Computed values

ordered In<sub>0.5</sub>Ga<sub>0.5</sub>AlO<sub>3</sub> (P-3m1), (10-10)-oriented surface, 5.5 Å film; PBE+D3(BJ); ionization energy: 6.4 eV
K<sub>4</sub>ZnPAs (R3m), (11-20)-oriented surface, 8.5 Å film; PW91; ionization energy: 2.4 eV
W2S3Se (Cm), sheet, 1 layer; PBE+D3(BJ) (remark: doubtful); ionization energy: 5.7 eV
ordered Cd<sub>0.5</sub>Zn<sub>0.5</sub>Se (R3m), (11-20)-oriented surface, 6.2 Å film; PBEsol+D3(BJ); ionization energy: 5.6 eV
Ga<sub>3</sub>AsSb<sub>2</sub> (I-4m2), (100)-oriented surface, 8.4 Å film; DFT (LDA); ionization energy: 4.8 eV
Cu2WS2Se2 (P2), sheet, 2 layers; PBE+D3(BJ); ionization energy: 5.4 eV
InI (Cmcm), (100)-oriented surface, 7.1 Å film; DFT (r2SCAN); ionization energy: 5.4 eV
InGaSSe (R3m), sheet, 1 layer; rSCAN; ionization energy: 6.2 eV
Ga<sub>6</sub>TeSe<sub>3</sub>S<sub>2</sub> (Cm), ultrathin sheet, 1 layer; DFT (LDA) (remark: doubtful); ionization energy: 6.0 eV
TiSiC<sub>2</sub> (P3m1), (11-20)-oriented surface, 9.7 Å film; HSE03; ionization energy: 4.5 eV
ordered Si<sub>0.5</sub>Ge<sub>0.5</sub> (R-3m), (10-10)-oriented surface, 3.4 Å film, hydrogen-capped; HSE06@PBE; ionization energy: 5.7 eV
trigonal Te (P3<sub>1</sub>21), (0001)-oriented surface, 6.0 Å film; DFT (r2SCAN); ionization energy: 5.9 eV [expt.: Te (P3121): ionisation energy = 4.9 eV (photoemission threshold)]